Computed values

When ScTi3 (space group Cmcm) is calculated with DFT (LDA), the theoretical band-gap energy is 0.00 eV.
We ran optB88-vdW on a Pt dopant on a Pd site (4-fold site) in Ca2MgPd3As4 (space group P-4m2) (1 in 12) and found that its average DOS within approximately ±0.4 eV of the Fermi level is 0.360 states/eV per atom.
When a (001)-oriented surface of magnesium orthogermanate (space group Fddd) (5.4 Å film) is calculated with DFT-r2SCAN, the γ_surf is 1.08 J m⁻².
We ran DFT-r2SCAN on LiAg4Cu (space group Amm2) and found that its atomic volume is 16.0 Å3/atom.
We ran DFT (LDA) on a two-dimensional (2D) nanosheet of PtTeSe4 (space group P-1) (2 layers) and found that its electron affinity (EA) is 5.01 eV.
We ran HSE12s+SOC on a (110)-oriented surface of L21 HfNi2Al (4.3 Å film) (remark: doubtful: it includes the strain energy of another functional's geometry) and found that its γ_surf is 1.83 J m⁻².
We ran BEEF-vdW on a Ge dopant on a P site (site 1 of 2) in ordered GaP0.75Sb0.25 (space group Amm2) (8.33% Ge) and found that its theoretical energy gap between occupied and unoccupied states is 0.000 eV.
We ran DFT-r2SCAN on a (110)-oriented surface of La2YNi (space group P4mm) (7.4 Å film) and found that its average distance from each atom to its closest neighbor is 2.949 Å, its slab thickness d between the centres of the outermost atoms is 5.147 Å and its closest atom–atom distance is 2.611 Å.
We ran DFT-r2SCAN on a Cd dopant on a Ge site in Ti5Ge3 (space group P6_3/mcm) (1 in 12) and found that its energy of substitution is 2.63 eV.
We ran DFT-r2SCAN on a neutral Ba monovacancy in Ba2LaZrO6 (space group C2/m) (30-atom cell) and found that its average outward breathing displacement of the defect's nearest neighbours is 0.462 Å and its largest displacement magnitude among host-lattice atoms is 1.358 Å.
We ran DFT (LDA) on the (100) surface of NbCu2 (space group I4/mmm) (8.1 Å film) and found that its average DOS within approximately ±0.2 eV of the Fermi level is 0.787 states/eV per atom.
We ran PET-MAD-S 1.6 (machine-learned potential) on a Pb dopant on a Ga site in Zr6FeGa2 (space group P-62m) (1 in 6) and found that its energy of substitution is 0.43 eV.
When a Fe dopant on a Co site in Zr2CoNiSb2 (space group Fdd2) (1 in 4) is calculated with PBEsol+DMFT, the largest long-lived d-shell local moment in the paramagnetic state is 0.146 μ_B and the largest instantaneous d-shell magnetic moment is 1.694 μ_B.
When a (100)-oriented surface of SrMg2Sn2 (space group P4/nmm) (7.1 Å film) is calculated with HISS+SOC, the VBM depth below vacuum is 3.21 eV.
We ran DFT-r2SCAN on a (110)-oriented surface of Al2CS (space group I-42d) (10.6 Å film) and found that its γ_surf is 1.63 J m⁻².
When a (11-20)-oriented surface of Mo2Ru3Ni (space group P3m1) (5.4 Å film) is calculated with r²SCAN+rVV10, the average DOS within approximately ±0.2 eV of the Fermi level is 1.134 states/eV per atom.
When a (001)-oriented surface of CsAgBr2 (space group P4/nmm) (10.1 Å film) is calculated with DFT-HSE06, the average distance from each atom to its closest neighbor is 2.989 Å, the slab thickness d between the centres of the outermost atoms is 7.355 Å and the closest atom–atom distance is 2.627 Å.
When Sn3Ge2Si7 (space group Cm) is calculated with DFT-PBEsol, the average DOS within approximately ±0.4 eV of the Fermi level is 0.136 states/eV per atom.
When a F dopant on a C site in rhombohedral nickel carbide (1 in 8) is calculated with TM (remark: doubtful: the average over energy may be far from the value at the Fermi level itself, and can even change the other way), the average DOS within approximately ±0.4 eV of the Fermi level is 0.723 states/eV per atom.
When Ca3YPt4 (space group I4/mmm) is calculated with HSEsol, the average DOS within approximately ±0.4 eV of the Fermi level is 0.262 states/eV per atom.
When NiAu2Zn3 (space group P4/mmm) is calculated with SG4, the theoretical band-gap energy is 0.00 eV.
When CaAuAl4Ge2 (space group R-3m) is calculated with DFT-r2SCAN, the lattice parameter a is 4.183 Å and the unit-cell edge length c is 32.10 Å.
When neutral La on the Ga site (next to 7 Ga, 1 La and 6 Zn) in LaZn5Ga7 (space group C2) (26-atom cell) is calculated with DFT (LDA), the average DOS within approximately ±0.4 eV of the Fermi level is 0.392 states/eV per atom.
When Mg3Ga (space group R-3m) is calculated with DFT-r2SCAN, the lattice parameter a is 6.105 Å and the unit-cell edge length c is 29.80 Å.
When a (100)-oriented surface of SrRu2SiP (space group I4mm) (6.2 Å film) is calculated with DFT-HSE06, the theoretical band-gap energy is 0.00 eV.
We ran DFT-PBEsol on a Mg dopant on a Zn site (site 2 of 3) in Ca6Zn5Ga (space group C2/m) (1 in 15) and found that its average DOS within approximately ±0.4 eV of the Fermi level is 0.618 states/eV per atom.
We ran PBEsol+SOC on a (100)-oriented surface of Pt6Ni5Al (space group C2/m) (6.5 Å film) and found that its net magnetization is 0.35 Bohr magnetons per atom.
When a neutral Fr monovacancy in Fr2HCl (space group R-3m) (28-atom cell) is calculated with RS-DDH (remark: doubtful: the k-mesh, or the interpolation on it, may be too coarse), the theoretical largest eigenvalue gap in the neighborhood of the Fermi level is 3.131 eV and the theoretical energy gap between occupied and unoccupied states is 1.442 eV.
We ran DFT (LDA) on the (001) surface of Hf2RuAu6 (space group C2/m) (6.2 Å film) and found that its vacuum work function is 4.78 eV.
When a (110)-oriented surface of Sc3Ni2Ga (space group P4/mmm) (6.7 Å film) is calculated with MACE-MPA-0 (machine-learned potential), the γ_surf is 1.18 J m⁻².
We ran PBE0 on ordered Zn0.25Cd0.75S0.25Te0.75 (space group R3m) (remark: doubtful: it includes the strain energy of another functional's geometry) and found that its formation energy referenced to the P-43m phases of Cd4STe3 and Zn4STe3 is 6.74 meV atom⁻¹.
We ran r²SCAN+D3(BJ) on a neutral S monovacancy (site 6 of 10) in TaMo4S10 (space group Cm) (30-atom cell) and found that its average outward breathing displacement of the defect's nearest neighbours is 0.043 Å and its largest displacement magnitude among host-lattice atoms is 0.112 Å.